Formula & Symmetry & System & Functional & Remark & Result \\
\hline
Zr$_3$Sc$_5$N$_8$ & No. 166 & P replacing N (next to 3 Sc and 3 Zr), 1 of 16 replaced & r2SCAN meta-GGA & - & electronic DOS in a window of about ±0.4 eV centered on the Fermi energy 0.203 states/eV per atom \\
delta′-Ti2N & I41/amd & - & BLYP & - & electronic DOS in a window of about ±0.4 eV centered on the Fermi energy 0.510 states/eV per atom \\
CuFe$_2$Hf$_3$ & No. 123 & Pt replacing Fe, 1 of 8 replaced & r2SCAN meta-GGA & - & electronic DOS in a window of about ±0.4 eV centered on the Fermi energy 0.656 states/eV per atom; spin polarisation in the vicinity of the Fermi level 3.22 % \\
HfAs & R3m & Zr substituting for Hf (site 2 of 2), 1 in 14 & r2SCAN+SOC & - & electronic DOS in a window of about ±0.4 eV centered on the Fermi energy 0.258 states/eV per atom \\
In$_3$Sc$_{10}$Sb$_3$ & No. 189 & neutral In vacancy defect, 32-atom simulation cell & rMS-RPBEl & - & electronic DOS in a window of about ±0.4 eV centered on the Fermi energy 0.850 states/eV per atom \\
CuBa$_2$O$_3$ & No. 71 & Sn replacing Cu, 1 of 5 replaced & AM05 & - & electronic DOS in a window of about ±0.4 eV centered on the Fermi energy 0.163 states/eV per atom \\
Si$_2$GeSn & No. 44 & neutral Ge vacancy defect, 32-atom simulation cell & DFT (PBEsol) & - & electronic DOS in a window of about ±0.4 eV centered on the Fermi energy 0.209 states/eV per atom \\
In$_3$CuIr$_2$Mg$_3$ & No. 189 & Cd replacing Mg, 1 of 9 replaced & DFT (PBEsol) & - & electronic DOS in a window of about ±0.4 eV centered on the Fermi energy 0.403 states/eV per atom \\
Co$_4$RbKSe$_4$ & No. 65 & - & PBEsol+SOC & - & electronic DOS in a window of about ±0.4 eV centered on the Fermi energy 0.862 states/eV per atom; highest spin magnetic moment among all atomic sites 0.753 Bohr magnetons; largest orbital moment magnitude on any atom 0.018 Bohr magnetons; RbCo$_2$Se$_2$–KCo$_2$Se$_2$ mixing energy (I4/mmm endmembers as reference) 2.096 meV atom⁻¹ \\
Pt$_3$Co & No. 139 & Fe replacing Co, 1 of 8 replaced & HSE06 hybrid DFT & - & electronic DOS in a window of about ±0.4 eV centered on the Fermi energy 0.632 states/eV per atom; spin polarisation in the vicinity of the Fermi level -39.52 %; net spin magnetization integrated over the cell 29.81 Bohr magnetons; highest spin magnetic moment among all atomic sites 3.669 Bohr magnetons \\
Rh$_7$Ta & No. 225 & Ir replacing Rh (next to 12 Rh), 1 of 28 replaced & HSE06 hybrid DFT & - & electronic DOS in a window of about ±0.4 eV centered on the Fermi energy 0.711 states/eV per atom \\
Al$_2$Zn$_2$Ca & No. 129 & Sn replacing Zn (5-fold site), 25% Sn doping & rMS-RPBEl & - & electronic DOS in a window of about ±0.4 eV centered on the Fermi energy 0.289 states/eV per atom \\
Y3InS & Cmcm & P substituting for S, 1 in 6 & r2SCAN+SOC & - & electronic DOS in a window of about ±0.4 eV centered on the Fermi energy 0.691 states/eV per atom \\
Zr$_2$ScP & No. 63 & Sb replacing P, 1 of 6 replaced & HSE06 hybrid DFT & - & electronic DOS in a window of about ±0.4 eV centered on the Fermi energy 0.581 states/eV per atom \\
NbWS2Te2 & - & neutral W vacancy in a sheet, 36-atom cell & r2SCAN+SOC & - & electronic DOS in a window of about ±0.4 eV centered on the Fermi energy 0.401 states/eV per atom \\
L12-ordered PtFe$_3$ & - & Cu replacing Fe, 1 of 24 replaced & HISS & doubtful: the cell isn't fully relaxed & electronic DOS in a window of about ±0.4 eV centered on the Fermi energy 0.301 states/eV per atom; spin polarisation in the vicinity of the Fermi level -38.72 %; net spin magnetization integrated over the cell 75.45 Bohr magnetons; highest spin magnetic moment among all atomic sites 3.437 Bohr magnetons \\
C15 Pt$_2$Pu & - & neutral Pu vacancy defect, 24-atom simulation cell & WC & - & electronic DOS in a window of about ±0.4 eV centered on the Fermi energy 2.273 states/eV per atom; spin polarisation in the vicinity of the Fermi level 75.21 %; net spin magnetization integrated over the cell 35.84 Bohr magnetons; highest spin magnetic moment among all atomic sites 4.891 Bohr magnetons \\
Rh$_5$NbSi & No. 123 & neutral N in an interstitial position, 28-atom simulation cell & r2SCAN meta-GGA & - & electronic DOS in a window of about ±0.4 eV centered on the Fermi energy 0.650 states/eV per atom \\
SrIrRh2Ga4 & R-3m & Ba substituting for Sr, 1 in 4 & DFT (PBEsol) & - & electronic DOS in a window of about ±0.4 eV centered on the Fermi energy 0.401 states/eV per atom \\
W3MoN4 & Pmn21 & neutral B interstitial, 32-atom cell & r2SCAN meta-GGA & - & electronic DOS in a window of about ±0.4 eV centered on the Fermi energy 0.397 states/eV per atom \\
AlZnCuY$_3$Mg$_3$ & No. 174 & Sc replacing Y, 1 of 9 replaced & DFT (PBEsol) & - & electronic DOS in a window of about ±0.4 eV centered on the Fermi energy 0.738 states/eV per atom \\
Y4CS3 & I4/mmm & Se substituting for S (site 1 of 2), 1 in 12 & r2SCAN meta-GGA & - & electronic DOS in a window of about ±0.4 eV centered on the Fermi energy 0.294 states/eV per atom \\
Al$_2$Ir$_3$Ta & No. 123 & neutral Ir vacancy defect (13-fold site), 24-atom simulation cell & SCAN & - & electronic DOS in a window of about ±0.4 eV centered on the Fermi energy 0.321 states/eV per atom \\
NiPtCo$_2$Fe$_4$ & No. 123 & - & DFT (PBEsol) & - & electronic DOS in a window of about ±0.4 eV centered on the Fermi energy 1.178 states/eV per atom; spin polarisation in the vicinity of the Fermi level -26.20 %; highest spin magnetic moment among all atomic sites 2.622 Bohr magnetons \\
Pd$_2$Ta & No. 71 & Sn replacing Ta, 1 of 9 replaced & DFT (PBEsol) & - & electronic DOS in a window of about ±0.4 eV centered on the Fermi energy 0.586 states/eV per atom \\
ZrPdAg & P4/nmm & V substituting for Zr, 1 in 8 & SOGGA & - & electronic DOS in a window of about ±0.4 eV centered on the Fermi energy 0.585 states/eV per atom \\
Sc$_2$AsSe & No. 194 & W replacing Sc, 1 of 16 replaced & DFT (PBEsol) & - & electronic DOS in a window of about ±0.4 eV centered on the Fermi energy 0.391 states/eV per atom \\
Au$_3$PdLa$_2$Ge$_4$ & No. 99 & Pt replacing Au (5-fold site), 1 of 12 replaced & WC & - & electronic DOS in a window of about ±0.4 eV centered on the Fermi energy 0.391 states/eV per atom \\
δ-Ni$_2$Al$_3$ & No. 164 & - & TM & - & electronic DOS in a window of about ±0.4 eV centered on the Fermi energy 0.294 states/eV per atom \\
KLaFe2O6 & P4/mmm & neutral O vacancy (site 2 of 3), 40-atom cell & MS1 & - & electronic DOS in a window of about ±0.4 eV centered on the Fermi energy 0.221 states/eV per atom; spin polarisation in the vicinity of the Fermi level -11.19 %; net spin magnetization integrated over the cell 31.78 Bohr magnetons; highest spin magnetic moment among all atomic sites 3.692 Bohr magnetons \\
Ni3Sn7 & Im-3m & - & r2SCAN meta-GGA & doubtful & electronic DOS in a window of about ±0.4 eV centered on the Fermi energy 0.483 states/eV per atom \\
InAu$_4$Sb$_3$ & No. 65 & - & SOGGA & - & electronic DOS in a window of about ±0.4 eV centered on the Fermi energy 0.430 states/eV per atom \\